Computed values

BiIn₂Pu in P4/mmm, #123 was studied in r2SCAN, where its volume equals 26.9 Å³ per atom.